ClF6O2Ru (space group P2/c) was studied in r²SCAN+rVV10, where its ratio of bulk modulus to shear modulus equals 1.86, its P-wave velocity V_P equals 3.09 km/s, its shear wave velocity equals 1.73 km/s, its mean sound velocity v_m equals 1.92 km/s, its θ_Debye equals 240 K and its minimum lattice contribution to the thermal conductivity equals 0.64 W/m-K.